Calculated properties

- wurtzite GaN [P63mc], Re on Ga's site, charge +1, spin 1/2, about Cs symmetry, nucleus: Ga with 4 N at 1.92 to 2.00 Å, 3.1 Å from the atom with the most spin, mean of 4 alike: r2SCAN on HSE06 geometries (remark: the isotropic part lacks core polarization; in a test radical the isotropic part was over 25% off the all-electron value) A_iso(⁶⁹Ga) 99.7 MHz, axial hyperfine coupling constant b of ⁶⁹Ga (with A∥ = a + 2b) 5.75 MHz